Simulation summary

rVV10 predicts that Al2Te2ClBr [No. 8] has a formation energy of -0.92 eV per atom.
rev-vdW-DF2 gives Hf4SnS3Se7 [No. 156] a formation energy of -1.23 eV per atom.
DFT-PBEsol gives Gd2O3 [P-4m2] a formation energy of -3.37 eV per atom. Measurements on Gd2O3 (Ia-3) find a formation enthalpy of -1819.6 kJ/mol (298.15 K).
DFT-HSE06 predicts that W2FePt9 [No. 123] has a formation energy of -0.26 eV per atom.
PET-OMat-S (machine-learned potential) predicts that Mn2FeRh2CoAl2 [No. 115] has a formation energy of -0.45 eV per atom.
DFT-r2SCAN predicts that TlSnSbBr6 [No. 149] has a formation energy of -0.91 eV per atom.
DFT-PBEsol gives Ag7Cu [No. 65] a formation energy of 0.04 eV per atom.
DFT-r2SCAN gives LaIrFeB2 [No. 119] a formation energy of -0.49 eV per atom.
N12 predicts that Ru4NiSi5 [No. 12] has a formation energy of -0.70 eV per atom.
DFT (LDA) predicts that HfSn2S4Se2 [No. 8] (remark: doubtful: it includes the strain energy of another functional's geometry) has a formation energy of -0.87 eV per atom.
SCAN predicts that YRuAu [No. 74] (remark: doubtful: it includes the strain energy of another functional's geometry) has a formation energy of -0.57 eV per atom.
DFT-PBEsol gives BaSr5ZrO8 [No. 71] a formation energy of -2.98 eV per atom.